1. C54 TiSi2(001) with one adsorbed Cl atom per cell, 157 Å² surface cell, with a the shortest axis and c the longest: LAK + Boltzmann transport (remark: the same calculation in r2SCAN missed its lab check on pure metals; the bare face reconstructs in this cell) diffuseness 1 - p of electron scattering (share of drift momentum lost, 0 if specular) 0.479, added resistivity times thickness per surface of a thick film (averaged over current directions) 7.84 μΩ cm nm, added resistivity times thickness per surface of a thick film (current along [100]) 7.76 μΩ cm nm, added resistivity times thickness per surface of a thick film (current along [010]) 7.93 μΩ cm nm, diffuse-scattering cross-section per defect 33.3 Å², rise in resistivity times thickness over the clean surface's, scaled to one defect per nm² 5.44 μΩ cm nm
2. fcc Ir(111) under a monolayer of hexagonal BN, slab cell with in-plane area A = 102 Å^2: PBEsol + Boltzmann transport (remark: the same calculation in r2SCAN missed its lab check) diffuseness 1 - p of electron scattering (share of drift momentum lost, 0 if specular) 0.541, added resistivity times thickness per surface of a thick film 3.18 μΩ cm nm
3. fcc Al(111) surface covered by a thin TiN layer quenched from the melt, layer coverage 43 nm⁻², mean over 2 configurations, surface supercell area 111 Å²: r2SCAN + Boltzmann transport (remark: this method missed its lab check; a learned potential made the layer; so thin a layer can crystallize, which makes the result depend on the cell) diffuseness 1 - p of electron scattering (share of drift momentum lost, 0 if specular) 0.942, added resistivity times thickness per surface of a thick film 8.92 μΩ cm nm
4. annealed fcc Cu(100) surface with 7.8 randomly deposited O atoms per nm², arithmetic mean, n = 2 samples, simulation cell 102 Å² in area: r2SCAN + Boltzmann transport (remark: this method missed its lab check) diffuseness 1 - p of electron scattering (share of drift momentum lost, 0 if specular) 0.770, added resistivity times thickness per surface of a thick film 8.79 μΩ cm nm
5. Al-terminated C15 Al2Ca(111) with a flat, clean surface, terminated with the top layer 1.73 Å above the next ((Ca)) layer, (1×1) surface cell: PBEsol + Boltzmann transport (remark: the same calculation in r2SCAN missed its lab check on pure metals) diffuseness 1 - p of electron scattering (share of drift momentum lost, 0 if specular) 0.482, added resistivity times thickness per surface of a thick film 8.40 μΩ cm nm, diffuseness 1 - p of electron scattering (share of drift momentum lost, 0 if specular) (before relaxation) 0.487, added resistivity times thickness per surface of a thick film (if it were fully diffuse) 17.43 μΩ cm nm
6. C2/m CuAl(100), Cu termination, smooth bare surface, cut with its top layer 0.14 Å above the next (Al) layer, primitive surface cell, cell with β = 125°: LAK + Boltzmann transport (remark: the same calculation in r2SCAN missed its lab check on pure metals) diffuseness 1 - p of electron scattering (share of drift momentum lost, 0 if specular) 0.253, added resistivity times thickness per surface of a thick film (averaged over current directions) 5.19 μΩ cm nm, added resistivity times thickness per surface of a thick film (current along [010]) 3.55 μΩ cm nm, added resistivity times thickness per surface of a thick film (current along [001]) 6.80 μΩ cm nm, diffuseness 1 - p of electron scattering (share of drift momentum lost, 0 if specular) (before relaxation) 0.291, added resistivity times thickness per surface of a thick film (if it were fully diffuse) 20.48 μΩ cm nm
7. CsCl-type RuAl(110) under a thin melt-quenched SiOCH layer, layer of 57 atoms per nm², mean of 2 samples, 101 Å² surface cell: LAK + Boltzmann transport (remark: the same calculation in r2SCAN missed its lab check on pure metals; a learned potential made the layer) diffuseness 1 - p of electron scattering (share of drift momentum lost, 0 if specular) 0.660, added resistivity times thickness per surface of a thick film (averaged over current directions) 7.23 μΩ cm nm, added resistivity times thickness per surface of a thick film (current along [001]) 3.30 μΩ cm nm, added resistivity times thickness per surface of a thick film (current along [1-10]) 11.17 μΩ cm nm
8. L12 Al3Zr(111) with a flat, clean surface, slab cell with in-plane area A = 116 Å^2: PBEsol + Boltzmann transport (remark: the same calculation in r2SCAN missed its lab check on pure metals) diffuseness 1 - p of electron scattering (share of drift momentum lost, 0 if specular) 0.514, added resistivity times thickness per surface of a thick film 8.85 μΩ cm nm, diffuseness 1 - p of electron scattering (share of drift momentum lost, 0 if specular) (before relaxation) 0.538, added resistivity times thickness per surface of a thick film (if it were fully diffuse) 17.23 μΩ cm nm